{"formula": "orthorhombic ZnGeN2", "sg": "Pna21", "case": "(100) surface, 13.8 Å film", "xc": "PBE+D3", "ionization energy [eV]": 5.22}
{"formula": "Ge2Si3C5", "sg": "P3m1", "case": "neutral missing C atom (v_C) (site 2 of 5), 40-atom cell, chemical potentials of the pure elements", "xc": "DFT-PBE", "defect formation energy [eV]": 1.89}
{"formula": "InAl2N3 (10-10) surface", "sg": "P-3m1", "case": "d_slab = 5.2 Å", "xc": "DFT-PBE", "mean distance to the nearest neighbour [Å]": 1.900, "distance between the film's outermost nuclei [Å]": 3.793, "shortest distance between two atoms [Å]": 1.840}
{"formula": "AlCl3", "sg": "C2/m", "case": "sheet, 3 layers", "xc": "DFT (LDA)", "ionization energy [eV]": 7.53}